Calculated properties

PBEsol ΔSCF on r²SCAN+rVV10 geometries gives a Mo atom (bonded to 4 N, and to 2 Mo of the surface) of intact adsorbed Mo(NtBu)2(NMe2)2 on bare Mo(110) (coverage 0.65 per nm²) (remark: its lab check passed, but had no case like this; at best metastable, as a reacted form is lower; less sure for a transition metal in a compound) a Mo 3d5/2 core-level binding energy (CLBE, Fermi-level reference, aligned to one measured peak) of 228.17 eV and a XPS chemical shift of Mo 3d5/2 from the substrate component of 0.27 eV.